Simulation summary

We ran r2SCAN+rVV10 on adsorbed CH4 on hydroxylated alpha-Al2O3(0001), 15.3 bridging OH/nm² (not dissociated, surface concentration 0.73E14 cm-2) and found that its shortest nonbonded C···H distance between adsorbate C and surface H is 2.51 Å and its largest change in carbon-hydrogen bond length on adsorption is 0.003 Å.
We ran r2SCAN+rVV10 on SiPh(OMe)3 adsorbed on amorphous SiO2 with 4.1 Si-CH3 per nm² (coverage 0.69 per nm², intact) (remark: one small patch, and a learned potential made the glass) and found that its shortest nonbonded C···H distance between adsorbate C and surface H is 2.60 Å.
When CF2 on 1 ML CH3-capped Si(111) (one CH3 atop each top Si) (not dissociated, surface concentration 0.87E14 cm-2) is calculated with r2SCAN+rVV10 (remark: at best metastable, as a reacted form is lower in r2SCAN+rVV10), the shortest nonbonded C···H distance between adsorbate C and surface H is 2.63 Å and the largest change in carbon-fluorine bond length on adsorption is 0.003 Å.